Simulation summary

the aqueous equilibrium [Ag(C2H8N2)(H2O)2]⁺ ⇌ [Ag(C2H8N2)(OH)] + H2O + H⁺, ligand, in any protonation state: ethylenediamine | ωB97M-V/SMD//B3LYP-D4 with no outer waters and a literature proton hydration energy (remark: this method missed its lab check; the method's mean absolute error on like measurements is 4.1 log units) | pK_a at 25 °C 11.6 | standard Gibbs free energy change for the reaction at 25 °C 66.1 kJ mol⁻¹
anatase TiO2 (space group I4_1/amd), Y-F pair (Y_Ti–F_O), most stable geometry for each charge state | DD-r²SCAN (remark: not checked against measurements) | V_rel (q = 0) 15.8 Å^3 | dE_f/dε for biaxial strain in the (001) plane, tension positive, q = 0 -215 meV/% | strain derivative of the defect formation energy for uniaxial stress along [100] (tensile strain positive), charge state 0, minimum over defect orientations -127 meV/% | rate of change of the formation energy with uniaxial-stress tensile strain along [100], q = 0, highest value over orientations -45 meV/%
hydroxylated monoclinic HfO2(-111) surface (2.3 terminal OH/nm², 2.3 bridging OH/nm²), O atom (in C8H19N2OW; bonded to H and W, and to Hf of the surface) of the adsorbed product of the step O-W(NtBu)2(NMe2)* + H2O → O-W(NtBu)2(OH)* + HNMe2 (earlier: W(NtBu)2(NMe2)2 binds at O-H and loses NMe2 as HNMe2), adsorbed at a surface density of 0.76 × 10¹⁴ per cm² | PBEsol ΔSCF on r²SCAN+rVV10 geometries (remark: not checked against measurements; the product may have lower forms) | O 1s binding energy shift relative to O bonded to 2 H in gas-phase H2O -2.37 eV
non-crystalline In–Ga–Zn oxide with [In]:[Ga]:[Zn] = 3:2:1, O atom (bonded to 2 In and 1 Ga; 3.57 Å from the defect) at interstitial H (charge -1; as H on metal; nearest metals Ga at 1.6 Å, Ga at 2.9 Å, In at 3.0 Å, Zn at 3.5 Å and Ga at 3.5 Å) | HSE06 on r²SCAN geometries (remark: such values missed their lab check; a learned potential made the glass; usually not the lowest form at this charge) | ¹⁷O quadrupole coupling C_Q (eQV_zz/h) 4.57 MHz
decomposition SiCl3OCH(CH3)2* → CH3CH(CH3)O* + SiCl3* on Si/Ti-terminated C54-structured TiSi2(131) (axes a < b < c) | harmonic transition-state theory on optB88-vdW//rev-vdW-DF2 (remark: the same calculation in rev-vdW-DF2 missed its lab check on barriers; the path may rise further; a lower path, on which other bonds change too, may exist; only an estimate, as no saddle converged; further bonds break past the saddle) | log10 k_f(200 °C) in s⁻¹ 2.1 | log10 k_f(300 °C) in s⁻¹ 3.8 | log10 k_f(400 °C) in s⁻¹ 5.0 | log10 of the backward rate constant in site⁻¹ s⁻¹ at 300 °C and unit coverages -12.7 | log10 of the fraction of gas-phase collisions with the surface that lead to reaction at 300 °C -2.9
initially bare α-quartz SiO2(0001), closed by siloxane bridges, after replacing 1.4 O per nm² by S, 1.44 nm² cell | HSE06//r²SCAN+rVV10 | VBM of the upper half of the slab vs. vacuum -8.07 eV | LUMO level of the upper half of the slab relative to vacuum -1.26 eV
PH3 on GaN(10-10) with every top Ga capped by one NH2 and every top N capped by one H, molecular adsorption, coverage 1.01 nm⁻² | ωB97M-V//r²SCAN+rVV10 (remark: not checked against measurements) | energy of adsorption, negative when adsorption is favorable -0.28 eV
clean NiSi(010) slab (Miller indices referred to the Pnma cell with b shortest), surface Ni atom (bonded to 4 Si, and to I and Ti of the adsorbate; 0.2 Å above the adsorbate-free surface's top heavy atom) beside intact adsorbed TiI4, adsorbed at a surface density of 0.89 × 10¹⁴ per cm² | r²SCAN on r²SCAN+rVV10 geometries (remark: the thin slab distorts; the surface is metastable, as it has a lower form; partly dissociated, with a bond stretched by over 18%; at best metastable, as a reacted form is lower) | Ni Bader charge (ground state) -0.52 e | net Bader charge of the core-ionized nickel atom, core-hole charge included -0.12 e